{"formula": "ZrNb2V3Ir2", "sg": "C2", "xc": "AM05", "remark": "doubtful: it includes the strain energy of another functional's geometry", "energy of mixing from ZrNb5Ir2 and ZrV5Ir2 in the P-4m2 structure [meV/atom]": 14.64}
{"formula": "ZrNb4VIr2", "sg": "P-4m2", "xc": "AM05", "remark": "doubtful: it includes the strain energy of another functional's geometry", "energy of mixing from ZrNb5Ir2 and ZrV5Ir2 in the P-4m2 structure [meV/atom]": 12.32}